{"compound": "Co4 Ni1 Pd1 Y6", "space_group": "No. 139", "method": "optB86b-vdW", "density of states within about 0.4 eV of the Fermi level [states/eV per atom]": 0.643, "spin polarisation near the Fermi level [%]": -5.42, "largest spin moment on one atom [μB]": 0.851}
{"compound": "Rh9 Ti2 V1", "space_group": "No. 164", "method": "MS-PBEl", "density of states within about 0.4 eV of the Fermi level [states/eV per atom]": 0.713, "energy of mixing from TiRh3 and VRh3 in the Pm-3m structure [meV/atom]": -6.983}
{"compound": "CsNaOsO4", "space_group": "I-4", "method": "AM05", "volume [Å³/atom]": 24}
{"compound": "GaAl2BAs4", "space_group": "R3m", "method": "SCAN+rVV10", "mean electron mass [m_e]": 0.11}
{"compound": "Cd1 Sc1 Zn1 Zr1", "space_group": "No. 139", "system": "constrained to the YZrZnCd lattice", "method": "WC", "density of states within about 0.2 eV of the Fermi level [states/eV per atom]": 1.123}
{"compound": "β-tin", "system": "-1.5% strain applied along the [110] axis", "method": "r2SCAN meta-GGA", "mean transverse strain [%]": 0.429}
{"compound": "Al1 In1 Se2 Te1", "space_group": "No. 8", "system": "+0.8% biaxial strain parallel to (001)", "method": "r2SCAN+rVV10", "volume [Å³/atom]": 26}
{"compound": "LaIn2", "space_group": "Fd-3m", "method": "HSE06 hybrid DFT", "calculated band gap [eV]": 0.0}
{"compound": "Al1 Re2", "space_group": "No. 139", "method": "HSE06 hybrid DFT", "volume [Å³/atom]": 14}
{"compound": "Ba1 Cu1 Ga2 Zn1", "space_group": "No. 119", "method": "DFT (PBEsol)", "volume [Å³/atom]": 20}
{"compound": "Hf2 Ni1 Ti1", "space_group": "No. 99", "method": "r2SCAN meta-GGA", "remark": "doubtful", "phonon-limited resistivity at 300 K [μΩ cm]": 93}
{"compound": "Ba1 Lu4 O8 Pb1", "space_group": "No. 38", "system": "+3% biaxial strain parallel to (001)", "method": "r2SCAN meta-GGA", "remark": "without LO-TO splitting", "top optical phonon [cm-1]": 547}
{"compound": "BaSrAu4", "space_group": "Immm", "method": "DFT (PBEsol)", "bulk modulus [GPa]": 56}
{"compound": "Bi1 La1 O6 Sc2", "space_group": "No. 9", "method": "DFT (PBEsol)", "transverse speed of sound in a polycrystal [km/s]": 3.092, "elastic Debye temperature [K]": 431.1}
{"compound": "In1 Ni1 Sb1", "space_group": "No. 216", "method": "DFT-LDA", "volume [Å³/atom]": 19}
{"compound": "Pt2 Ru1 Zn1", "space_group": "No. 123", "method": "DFT (PBEsol)", "calculated band gap [eV]": 0.0}
{"compound": "Al6 Si5", "space_group": "No. 167", "method": "DFT (PBEsol)", "bulk modulus [GPa]": 81}
{"compound": "L21 Fe2MnGa", "space_group": "No. 225", "method": "HSE12s", "remark": "not the ground state; doubtful", "lowest optical phonon at the zone centre (negative if imaginary) [cm⁻¹]": 133.0}
{"compound": "SiGeS4", "space_group": "I41/a", "method": "DFT-LDA", "energy of formation [eV/atom]": -0.5}
{"compound": "Al2 La1 Pt2 Sc1", "space_group": "No. 164", "system": "at 8 GPa", "method": "MACE-MPA-0 (machine-learned potential)", "lowest optical phonon at the zone centre (negative if imaginary) [cm⁻¹]": 73.35}
{"compound": "cubic indium oxide", "system": "+3% biaxial strain parallel to (111)", "lab value": "In2O3 (Ia-3): optical gap = 3.75 eV (direct, undoped)", "method": "HSE06 hybrid DFT", "calculated band gap [eV]": 2.4}
{"compound": "Au1 Ta4", "space_group": "No. 87", "system": "(110) biaxial strain, ε∥ = +2%, ε⊥ = 0", "method": "PET-OMAD-S (machine-learned potential)", "lowest optical phonon at the zone centre (negative if imaginary) [cm⁻¹]": 86.90}
{"compound": "Hg3 Se4 Zn1", "space_group": "No. 38", "method": "Stillinger-Weber (force field)", "volume [Å³/atom]": 27}
{"compound": "Hg1 I3 P1 Zn2", "space_group": "No. 6", "method": "DFT-LDA", "volume [Å³/atom]": 31}
{"compound": "Ag1 Cl4 In1", "space_group": "No. 82", "method": "HSE06 hybrid DFT", "remark": "doubtful: it relaxed to a cell whose proportions differ from the given one's by over 8%", "elastic Debye temperature [K]": 68.75}
{"compound": "Au2 Ca4 P4 Pd1 Pt1", "space_group": "No. 44", "method": "DFT (PBEsol)", "shear modulus (Hill average) [GPa]": 41.14, "Young's modulus (Hill average) [GPa]": 106.5, "highest zone-centre vibration of the computed cell [cm⁻¹]": 366.6, "energy of mixing from Ca2PdAuP2 and Ca2PtAuP2 in the P-6m2 structure [meV/atom]": -1.306, "Poisson's ratio (Hill average)": 0.294, "longitudinal speed of sound in a polycrystal [km/s]": 4.555}
{"compound": "Sn3N4", "space_group": "R-3m", "method": "TASK", "remark": "doubtful", "mean electron mass [m_e]": 0.11}
{"compound": "RbLiZrF6", "space_group": "P312", "system": "on the lattice of RbLiTiF6", "method": "DD-r2SCANH+SOC", "calculated smallest direct gap [eV]": 13.49}
{"compound": "Mg1 S1 Se4 Zn4", "space_group": "No. 160", "method": "DFT (PBEsol)", "bulk modulus [GPa]": 63}
{"compound": "Ag3H2F", "space_group": "I4/mmm", "method": "AFQMC", "cohesive energy [eV/atom]": 2.411}
{"compound": "C3 Mo1 Nb1 Ta2", "space_group": "No. 160", "method": "SG4", "volume [Å³/atom]": 12}
{"compound": "zinc-blende CdSe", "space_group": "F-43m", "lab value": "band gap = 1.7 eV (sphalerite, 300 K, direct)", "method": "r2SCAN meta-GGA", "calculated band gap [eV]": 1.1}